Computed values

Compound; Symmetry; Method; Formation energy from the elements [eV atom⁻¹]
cubic AlGa; Pm-3m; SevenNet-0 (machine-learned potential); 0.07